| Crystal | Symmetry | Case | Method | Remark | Result |
|---|---|---|---|---|---|
| alpha-Al2O3 | R-3c | C on O's site, charge -1, 1 unpaired electron, no free-carrier scattering, 1e20 defects/cm³, averaged over directions | HSE06 (partly with r2SCAN force constants) + T-matrix and Boltzmann transport | the same calculation in r2SCAN missed its lab check on dopants that give free carriers; the defect's scattering is probably a little low; leaves out scattering by the defect's spin or reorientation | lattice thermal conductivity at 300 K (with only the defect's force-constant change) 34.8 W/(m K) |
| Si | - | sulfur at a substitutional site (SSi), charge +2, no free-carrier scattering, 1e20 defects/cm³ | HSE06 (partly with r2SCAN force constants) + T-matrix and Boltzmann transport | the same calculation in r2SCAN missed its lab check on dopants that give free carriers; from a small supercell, whose images affect the defect strongly | lattice thermal conductivity at 300 K (with only the defect's mass change) 172 W/(m K); lattice thermal conductivity at 300 K (with only the defect's force-constant change) 134 W/(m K) |